DFT results

When a neutral hydrogen interstitial in orthorhombic lithium magnesium nitride (24 atoms per supercell, pure elements as reference) is calculated with MACE-MPA-0 (machine-learned potential), the energy of formation is 0.14 eV. We ran optB86b-vdW on a neutral vacant antimony site in trigonal magnesium antimonide (-1.5% biaxial (0001) strain, 45-atom supercell, Mg-rich conditions) (remark: doubtful: it includes the strain energy of another functional's geometry) and found that its energy of formation is 1.06 eV. When a neutral lithium interstitial in monoclinic ordered Cs0.5K0.5Ag2Cl2I0.5Br0.5 (space group Pm) (24 atoms per supercell, pure elements as reference) is calculated with PBE+D3 (remark: doubtful: it includes the strain energy of another functional's geometry), the energy of formation is -1.29 eV. When neutral sulfur on the zinc site (site 3 of 6) in triclinic Zn6SSe5 (space group P1) (24 atoms per supercell, pure elements as reference) is calculated with PET-OMat-S (machine-learned potential), the energy of formation is 3.47 eV. When neutral germanium on the silicon site in tetragonal ordered Si0.5Sn0.25Ge0.25 (space group P-4m2) (32 atoms per supercell, pure elements as reference) is calculated with PBE, the energy of formation is -0.14 eV. When a neutral vacant sulfur site (site 1 of 3) in trigonal ordered MoS0.75SeTe0.25 (space group P3m1) (48 atoms per supercell, pure elements as reference) is calculated with r²SCAN+rVV10 (remark: doubtful: it includes the strain energy of another functional's geometry), the energy of formation is 3.53 eV. We ran PET-OMat-S+D3(BJ) (machine-learned potential) on a neutral Se-on-Sb antisite (site 1 of 5) in BiSb5Se3Te6 (space group P1) (30-atom cell, from the pure elements) and found that its energy of formation is 0.91 eV. When neutral platinum on the sulfur site in trigonal Pt3SSe5 (space group P3m1) (36 atoms per supercell, pure elements as reference) is calculated with MACE-MPA-0 (machine-learned potential) (remark: doubtful: it includes the strain energy of another functional's geometry), the energy of formation is 0.65 eV. We ran SevenNet-0 (machine-learned potential) on a neutral vacant zinc site (site 1 of 3) in 9R-zinc sulfide (space group R3m) (24-atom simulation cell, S-rich chemical potentials) and found that its energy of formation is 1.80 eV. We ran r²SCAN on a neutral vacant gallium site in CsGaS2-mC16 (32 atoms per supercell, pure elements as reference) and found that its energy of formation is 4.58 eV. We ran PET-OMat-S (machine-learned potential) on a neutral vacant hafnium site (site 1 of 2) in monoclinic ordered Hf0.75Ti0.25C (space group C2/m) (32 atoms per supercell, pure elements as reference) and found that its energy of formation is 9.07 eV. We ran MACE-MPA-0 (machine-learned potential) on a neutral vacant oxygen site (next to 2 Ge and 1 Sn) in orthorhombic ordered Sn0.5Ge0.5O2 (space group Cmmm) (24 atoms per supercell, pure elements as reference) and found that its energy of formation is 3.69 eV. We ran PBE+D3(BJ) on a neutral vacant zinc site in stannite CuZn2InSe4 (32 atoms per supercell, pure elements as reference) (remark: doubtful: it includes the strain energy of another functional's geometry) and found that its energy of formation is 2.25 eV. We ran MACE-MPA-0 (machine-learned potential) on a neutral vacant iodine site in 2H-lead iodide (-3% biaxial (0001) strain, 27-atom supercell, Pb-rich conditions) (remark: doubtful: it includes the strain energy of another functional's geometry) and found that its energy of formation is 0.44 eV. We ran r²SCAN on a neutral vacant molybdenum site (site 2 of 3) in monoclinic ordered W0.25Mo0.75S0.25Te1.75 (space group Pm) (48 atoms per supercell, pure elements as reference) (remark: doubtful: it includes the strain energy of another functional's geometry) and found that its energy of formation is 2.32 eV. We ran PBE on a neutral O interstitial in Hf2ZrTiO8 (space group Pm) (24-atom cell, from the pure elements) (remark: doubtful: it includes the strain energy of another functional's geometry) and found that its energy of formation is 2.23 eV. When neutral titanium on the tantalum site in orthorhombic TiTaSi4 (space group F222) (36 atoms per supercell, pure elements as reference) is calculated with MACE-MPA-0 (machine-learned potential), the energy of formation is -0.29 eV. We ran PBEsol+D3 on a neutral vacant oxygen site (site 2 of 3) in rhombohedral In2O3 (indium oxide) (space group R3m) (35-atom simulation cell, O-rich chemical potentials) and found that its energy of formation is 3.30 eV. We ran PBE on a neutral vacant barium site in tetragonal Ba2AlTaO6 (barium aluminum tantalate) (space group P4/mmm) (40 atoms per supercell, pure elements as reference) (remark: doubtful) and found that its energy of formation is 7.85 eV. We ran MACE-MPA-0 (machine-learned potential) on neutral interstitial oxygen in langasite-type Sr3Al3Si2TaO14 (46 atoms per supercell, pure elements as reference) and found that its energy of formation is 1.18 eV. When neutral interstitial scandium in rock-salt scandium phosphide (space group Fm-3m) (32-atom simulation cell, P-rich chemical potentials) is calculated with PBEsol, the energy of formation is 6.43 eV. We ran MACE-MPA-0+D3(BJ) (machine-learned potential) on a neutral hydrogen interstitial in rhombohedral ordered Cd0.5Mg0.5S0.5Se0.5 (space group R3m) (28 atoms per supercell, pure elements as reference) and found that its energy of formation is 1.17 eV. When a neutral vacant tin site in hexagonal RbSn2AsBr2 (space group P-6m2) (24 atoms per supercell, pure elements as reference) is calculated with PBEsol, the energy of formation is 0.22 eV. We ran rev-vdW-DF2 on a neutral In vacancy in InGaAlSb3 (space group P3m1) (24-atom cell, from the pure elements) (remark: doubtful: it includes the strain energy of another functional's geometry) and found that its energy of formation is 1.09 eV.